[transition-state theory on optB88-vdW//r²SCAN+rVV10] clean Ru(0001), reaction Ta(NMe2)5 → Ta(NMe2)4* + NMe2* (Ta(NMe2)5 = pentakis(dimethylamido)tantalum) at a full inhibitor layer of bis(dimethylamino)dimethylsilane (bound by SiMe2(NMe2)2 → SiC6H17N2* + ½ H2; 1.9 per nm²), less one molecule per cell,, 1.57 nm² cell, gas at 10 Pa (remark: not checked against measurements; from a constrained structure, not a true saddle; the inhibitors move aside, over an unknown barrier; the top may be a constrained point on the way into the layer; with estimated vibrations): log10 of the net rate per site in s⁻¹, ignoring competing reactions (150 °C) = -11.3, log10 of the net rate per site in s⁻¹, ignoring competing reactions (250 °C) = -10.3, log10 of the net rate per site in s⁻¹, ignoring competing reactions (350 °C) = -10.4
[optB88-vdW//r²SCAN+rVV10] amorphous SiO2 with 4.1 OH/nm², reaction O-H* + Ru(tmm)(CO)3 → O-Ru(CO)3(tmm·H)* (Ru(tmm)(CO)3 = tricarbonyl(trimethylenemethane)ruthenium) at a full inhibitor layer of (dimethylamino)dimethyl(3,3,3-trifluoropropyl)silane (bound by SiMe2(C2H4CF3)(NMe2) + H* → SiC5H10F3* + C2H7N; 2.1 per nm²), 1.45 nm² cell (remark: not checked against measurements; one patch of a glass that a learned potential made; the slab has a lower form): reaction energy (from the separated reactants to the adsorbed products) = -0.17 eV
[transition-state theory on optB88-vdW//r²SCAN+rVV10] clean W(110), reaction HfCl4 → HfCl3* + Cl* at a full inhibitor layer of 1,2-ethanedithiol (bound by ethanedithiol → C2H5S2* + ½ H2; 3.4 per nm²), less one molecule per cell,, 1.48 nm² cell, gas at 10 Pa (remark: not checked against measurements; an unconfirmed saddle; the product can fall back, so it assumes a further step that takes 1 s; with estimated vibrations): log10 of the net rate per site in s⁻¹, ignoring competing reactions (150 °C) = -4.1, log10 of the net rate per site in s⁻¹, ignoring competing reactions (250 °C) = -3.2, log10 of the net rate per site in s⁻¹, ignoring competing reactions (350 °C) = -2.6
[transition-state theory on rev-vdW-DF2//r²SCAN+rVV10] disordered RuO2 layer on Ru(0001), with 3.8 OH per nm² (a model of ruthenium's native oxide), reaction [C4H12NSi]* + Ru(EtCp)2 → EtCp* + [C4H12NSi]Ru(EtCp)* (Ru(EtCp)2 = bis(ethylcyclopentadienyl)ruthenium) at a full inhibitor layer of bis(dimethylamino)dimethylsilane (bound by SiMe2(NMe2)2 + H* → SiC4H12N* + C2H7N; 1.9 per nm²), less one molecule per cell,, 1.57 nm² cell, gas at 10 Pa (remark: not checked against measurements; a structure isn't fully relaxed; from a constrained structure, not a true saddle; its electronic state is in doubt; one patch of a glass that a learned potential made; with estimated vibrations): log10 of the rate constant of the reaction from the adsorbed state in s⁻¹ (250 °C) = -34.4
[optB88-vdW//r²SCAN+rVV10] bare Cu(111), reaction Hf(OiPr)4 → C12H27HfO4* + H* (by C-H scission; Hf(OiPr)4 = tetraisopropoxohafnium) at a full inhibitor layer of acetic acid (bound by AcOH → C2H3O2* + ½ H2; 6.7 per nm²), 1.48 nm² cell (remark: not checked against measurements; the inhibitors move aside, over an unknown barrier): transition-state energy (relative to the separated reactants) = 1.90 eV, activation barrier (from the adsorbed state) = 2.98 eV, shift of the transition-state energy by the inhibitor (inhibited less uninhibited surface, each at its best site) = 2.60 eV
[transition-state theory on rev-vdW-DF2//r²SCAN+rVV10] clean Mo(110), reaction Ta(NtBu)(NMe2)3 → C10H26N4Ta* + H* (by C-H scission; Ta(NtBu)(NMe2)3 = (tert-butylimido)tris(dimethylamido)tantalum) at a full inhibitor layer of butanethiol (bound by BuSH → C4H9S* + ½ H2; 5.9 per nm²), less one molecule per cell,, 1.54 nm² cell, gas at 10 Pa (remark: not checked against measurements; from a constrained structure, not a true saddle; its electronic state is in doubt; with estimated vibrations): Arrhenius activation energy of the reaction from the adsorbed state (250 °C) = 3.61 eV, log10 of the rate constant of the reaction from the adsorbed state in s⁻¹ (250 °C) = -25.1
[transition-state theory on optB88-vdW//r²SCAN+rVV10] a-WO3 surface (4.1 OH nm⁻²) representing the native oxide of tungsten, reaction O-H* + Ru(EtCp)(dmpd) → O-Ru(dmpd)* + EtCpH (Ru(EtCp)(dmpd) = (2,4-dimethylpentadienyl)(ethylcyclopentadienyl)ruthenium), 1.46 nm² cell, gas at 10 Pa (remark: r2SCAN+rVV10 missed its lab check on sticking probabilities; one patch of a glass that a learned potential made): log10 of the rate constant of the reaction from the adsorbed state in s⁻¹ (250 °C) = 6.8
[transition-state theory on r²SCAN+rVV10] TiN(111), with a full layer of O in the places of the next N, and H on one O in three, carrying the product of O-H* + Ru(EtCp)2 → O-Ru(EtCp)* + EtCpH, H2 adsorbed, 0.93 nm² cell (remark: not checked against measurements; the precursor's own reaction is doubtful; the reference surface relaxed to a lower form): Arrhenius activation energy of molecular desorption (250 °C) = 0.01 eV, log10 of the prefactor of molecular desorption in s⁻¹ (250 °C) = 12.6, log10 of the rate constant of molecular desorption in s⁻¹ (150 °C) = 12.5, log10 of the rate constant of molecular desorption in s⁻¹ (250 °C) = 12.5, log10 of the rate constant of molecular desorption in s⁻¹ (350 °C) = 12.5, log10 of the rate constant of molecular desorption in s⁻¹ (450 °C) = 12.5
[optB88-vdW//r²SCAN+rVV10] clean Pt(111), reaction Hf(MeCp)2Me(OMe) → C14H19HfO* + H* (by C-H scission; Hf(MeCp)2Me(OMe) = methoxo(methyl)bis(methylcyclopentadienyl)hafnium), 1.07 nm² cell (remark: r2SCAN+rVV10 missed its lab check on barriers; its electronic state is in doubt): activation barrier (from the adsorbed state) = 1.04 eV, transition-state energy (relative to the separated reactants) = -0.86 eV
[optB88-vdW//r²SCAN+rVV10] amorphous HfO2 with 6.7 F per nm², reaction Mo(CO)6 → Mo(CO)5* + CO, 1.19 nm² cell (remark: r2SCAN+rVV10 missed its lab check on barriers; includes a rearrangement of the surface; one patch of a glass that a learned potential made; the slab has a lower form): activation barrier (from the adsorbed state) = 1.34 eV
[transition-state theory on r²SCAN+rVV10] amorphous Si3N4 film surface with NH2 and NH site densities of 4.3 and 4.3 nm⁻², respectively, reaction Ru(tmm)(CO)3 → Ru(tmm)(CO)2* + CO (Ru(tmm)(CO)3 = tricarbonyl(trimethylenemethane)ruthenium) at a full inhibitor layer of octylphosphonic acid (bound by OctPO3H2 + NH2* → PC8H18O3* + NH3; 4.3 per nm²), less one molecule per cell,, 1.16 nm² cell, gas at 10 Pa (remark: not checked against measurements; a lower path may exist; a structure isn't fully relaxed; energies may be too low, as the slab itself rearranged; from a constrained structure, not a true saddle; its edge-sharing tetrahedra may be unusually reactive; one patch of a glass that a learned potential made; the reference layer relaxed to a lower form; the slab has a lower form; with estimated vibrations): log10 of the prefactor of the reaction from the adsorbed state in s⁻¹ (250 °C) = 13.5, log10 of the rate constant of the reaction from the adsorbed state in s⁻¹ (250 °C) = -52.2
[r²SCAN+rVV10] hydroxylated rutile SnO2(110), with 4.7 terminal OH and 4.7 bridging OH per nm², bis(ethylcyclopentadienyl)ruthenium adsorbed on a full inhibitor layer of (dimethylamino)trimethylsilane (bound by SiMe3(NMe2) + H* → SiC3H9* + C2H7N; 2.3 per nm²), less one molecule per cell,, 1.29 nm² cell (remark: sensitive to the slab's thickness): shortest distance from the molecule's H to the surface's O = 2.45 Å, net Bader charge of the adsorbed molecule = 0.10 e
[transition-state theory on r²SCAN+rVV10] clean Co(0001), reaction Ru(acac)3 → Ru(acac)2* + acac* (Ru(acac)3 = tris(acetylacetonato)ruthenium), 1.47 nm² cell, gas at 10 Pa (remark: this method missed its lab check on sticking probabilities; from a constrained structure, not a true saddle; with estimated vibrations): log10 of the reverse rate constant in s⁻¹ (250 °C) = 3.5
[transition-state theory on HSE06-D3(BJ)//r²SCAN+rVV10] amorphous Al2O3 with 7.2 OH/nm², reaction [C6H6N]* + WOCl4 → Cl* + [C6H6N]WOCl3 at a full inhibitor layer of aniline (bound by aniline + OH* → C6H6N* + H2O; 4.5 per nm²), 1.11 nm² cell, gas at 10 Pa (remark: not checked against measurements; from a constrained structure, not a true saddle; its electronic state is in doubt; one patch of a glass that a learned potential made; the constraint may raise the top; the slab has a lower form; with estimated vibrations): log10 of the net rate per site in s⁻¹, ignoring competing reactions (250 °C) = -14.7, log10 of the net rate per site in s⁻¹, ignoring competing reactions (400 °C) = -11.5, log10 of the net rate per site in s⁻¹, ignoring competing reactions (550 °C) = -9.4
[r²SCAN+rVV10] AlN(0001) with θ(NH2) = 0.75 and θ(NH3) = 0.25 on top-layer Al, holding the chemisorbed fragment from N-H* + MoOF4 → N-MoOF3* + HF, reaction MoOF3* + H2 → MoHF3(OH)*, 1.00 nm² cell (remark: the polar slab has an unscreened field; the precursor's own reaction is doubtful; the reference surface relaxed to a lower form): length of the new H-O bond in the product = 0.97 Å, length of the new Mo-H bond in the product = 1.66 Å
[r²SCAN+rVV10] amorphous MoO3 slab with a surface OH density of 4.1 per nm², modeling the native oxide on molybdenum, reaction Mo(MeCp)(CO)2(NO) → Mo(CO)2(NO)* + MeCp* (Mo(MeCp)(CO)2(NO) = dicarbonyl(methylcyclopentadienyl)(nitrosyl)molybdenum), 1.46 nm² cell (remark: a structure isn't fully relaxed; one patch of a glass that a learned potential made; the saddle may be that of another motion): Bader charge of the reacting O atom at the transition state = -1.01 e